Crystal; Space group; Case; Functional; Lowest optical phonon at the zone centre (negative if imaginary) [cm⁻¹]
orthorhombic ordered Mg0.5Hg0.25Zn0.25Se0.25Te0.75; Pmm2, orthorhombic; -; PET-OMat-S (machine-learned potential); 21.77
WIrCoCu; F-43m; -; MACE-MPA-0 (machine-learned potential); 132.0
tetragonal InCuNi2; P4/mmm, tetragonal; -; PBEsol; 125.4
cubic Ni5U; F-43m, cubic; +3% equibiaxial strain in (111); r2SCAN; 78.90
MoNi3Si5; P3m1; -; PET-OMat-S (machine-learned potential); 75.32
rhombohedral calcium zirconium trioxide (CaZrO3); R-3c, rhombohedral; -; MACE-MPA-0 (machine-learned potential); -133.4
tetragonal ordered Sn0.125Si0.875; P-4m2, tetragonal; at the lattice parameters of GeSi7; r2SCAN; 74.15
Hf3Co2Pd2Si5; Pmm2; -; MACE-MPA-0 (machine-learned potential); 67.79
monoclinic BiSc3Te5Se; P21/m, monoclinic; -; MACE-MPA-0 (machine-learned potential); 23.79
tetragonal CdRb2GeTe4; I-42m, tetragonal; -; MACE-MPA-0 (machine-learned potential); 22.28
Au2Pb; Fd-3m; -1.5% biaxial strain in the (001) plane, other dimensions held; PET-OMat-S (machine-learned potential); -26.36
tetragonal lithium orthothiostannate (Li4SnS4); I-42m, tetragonal; -; PET-OMAD-S (machine-learned potential); 94.09